compound  space group  system  theory  result
Ba2CoOsO6  P4/mmm  P4/mmm order with 33% unlike pairs  DFT (PBEsol)  density 8.189 g/cm^3; average nearest-neighbor distance 2.094 Å
La4RhLi2In intermetallic  R-3m, #166  -  DFT (r2SCAN)  density 5.943 g/cm^3; average nearest-neighbor distance 3.089 Å; lattice constant a 5.415 Å; lattice constant c 25.99 Å; average Li-site bond length (14 nearest neighbors) 3.549 Å
CoNiAl2 intermetallic  Amm2, #38  -  DFT (PBEsol)  density 5.908 g/cm^3; average nearest-neighbor distance 2.349 Å; lattice constant a 3.997 Å; b-axis lattice constant 2.661 Å; lattice constant c 9.068 Å; d_avg (Al site to first-shell neighbours) 2.484 Å
TiNb4Pt3 intermetallic  Cmmm, #65  -  DFT (r2SCAN)  density 12.67 g/cm^3; average nearest-neighbor distance 2.711 Å; lattice constant a 6.827 Å; b-axis lattice constant 8.918 Å; lattice constant c 4.325 Å; average Nb-site bond length (12 nearest neighbors) 2.901 Å
Ti2TaSn intermetallic  P42/mmc, #131  -  DFT (r2SCAN)  density 9.068 g/cm^3; average nearest-neighbor distance 2.687 Å; lattice constant a 5.229 Å; lattice constant c 5.297 Å; average Ta-site bond length (14 nearest neighbors) 3.046 Å
cesium lutetium indium iodide (Cs2LuInI6)  P4/mmm, #123  P4/mmm configuration, 33% heteroatomic pairs  DFT (r2SCAN)  density 4.483 g/cm^3; average nearest-neighbor distance 3.230 Å
lanthanum hafnium nitride (LaHf5N4)  C2/m, #12  -  DFT (r2SCAN)  density 11.89 g/cm^3; average nearest-neighbor distance 2.207 Å; lattice constant a 14.02 Å; b-axis lattice constant 3.282 Å; lattice constant c 6.840 Å; interaxial angle β in the conventional cell 105.1 °
C6H4ClNO  P21, #4  -  r2SCAN+D3(BJ)  density 1.571 g/cm^3; average nearest-neighbor distance 1.201 Å; lattice constant a 7.206 Å; b-axis lattice constant 3.735 Å; lattice constant c 11.40 Å; interaxial angle β in the conventional cell 102.9 °
BaHfPb2O6  F-43m  -  hybrid DFT (HSE06)  density 9.360 g/cm^3; average nearest-neighbor distance 2.242 Å; lattice constant a 8.370 Å; average Ba-site bond length (12 nearest neighbors) 2.959 Å
Cu6Sn intermetallic  R-3m, #166  -  DFT (r2SCAN)  density 9.102 g/cm^3; average nearest-neighbor distance 2.462 Å; lattice constant a 4.160 Å; lattice constant c 18.26 Å; average Cu-site bond length (14 nearest neighbors) 2.733 Å
Al2Si4Se11  P-1, #2  -  HSE06+D3  density 3.595 g/cm^3; average nearest-neighbor distance 2.267 Å; lattice constant a 6.449 Å; b-axis lattice constant 6.517 Å; lattice constant c 12.94 Å
Ag2AlInS2Te2  C2, #5  -  hybrid DFT (HSE06)  density 5.112 g/cm^3; average nearest-neighbor distance 2.483 Å; lattice constant a 8.715 Å; b-axis lattice constant 11.55 Å; lattice constant c 6.037 Å; interaxial angle β in the conventional cell 133.6 °